Computed values

At the GW (G0W0 from HSE06) level, AuGaS2 (I-42d) shows a calculated smallest valence-to-conduction band gap at the same k-point of 1.130 eV.

At the HSE06 level, La2Au2Zn4InGa (C222) shows a formation enthalpy of -0.52 eV/atom.

According to HSEsol, SbTe (I4/mmm) has a density of states within about 0.2 eV of the Fermi energy of 0.311 states/eV per atom and a mean magnitude of the group velocity on the Fermi surface of 13.40 10⁵ m/s.

According to PET-OMat-S (machine-learned potential), V2CSn MAX phase (remark: without LO-TO splitting) has a maximum zone-center phonon frequency (no LO-TO splitting) of 638 1/cm.

At the PET-MAD-S 1.6 (machine-learned potential) level, Al2Se3 (Cc) (-1% (001) biaxial strain) shows an elastic strain energy of 1.234 meV/atom and an average in-plane stress (σxx + σyy)/2 (tensile > 0) of -0.783 GPa.

At the PBEsol level, Rb2HfCl6 (P-3m1) shows a formation enthalpy of -2.04 eV/atom.

At the r2SCAN level, LiZrAsO5 (C2/c) shows a formation enthalpy of -2.47 eV/atom.

At the PBEsol level, Mn3Si (Pm-3n) shows a minimum optical phonon frequency ω_min at the Γ point (imaginary modes negative) of 171.6 1/cm.

According to MACE-MPA-0 (machine-learned potential), B3AlP3As (Amm2) (1.5 GPa) (remark: without LO-TO splitting) has a maximum zone-center phonon frequency (no LO-TO splitting) of 543 1/cm.

According to r2SCAN, ordered Hf0.25Ti0.75Se2 (P1) has a mean separation ⟨d⟩ between titanium and its 7 closest neighbors of 2.643 Å.

At the LDA level, Zr3Pd4Bi2As2 (I-42m) shows an electron effective mass m* of 0.23 m_0.

At the PET-OMAD-S (machine-learned potential) level, MgZnZr2Bi2 (Imma) shows a transverse wave speed cT in a polycrystalline solid of 1.861 km/s and a ΘD (elastic) of 216.7 K.